Simulation summary

Q: What does rev-vdW-DF2 give for Mo2PtSe2Te4 (P-6m2) (+2% biaxial strain in the (0001) plane, other dimensions held)?
A: The density of states within about 0.2 eV of the Fermi level is 0.391 states/eV per atom, the energy relative to the unstrained cell is 7.415 meV/atom and the mean in-plane stress, positive in tension is 2.462 GPa.

Q: What does OFR2 give for Ni4Ir3W (I4/mmm)?
A: The density of states within about 0.2 eV of the Fermi level is 0.989 states/eV per atom.

Q: What does r²SCAN give for Sn4NiPd (P4/mmm) (+2.25% uniaxial strain along [001])?
A: The density of states within about 0.2 eV of the Fermi level is 0.390 states/eV per atom, the energy relative to the unstrained cell is 3.252 meV/atom and the uniaxial stress, positive in tension is 2.159 GPa.

Q: What does HSE give for GaMo2C (R3m)?
A: The density of states within about 0.2 eV of the Fermi level is 0.344 states/eV per atom and the mean Fermi velocity is 6.361 10⁵ m/s.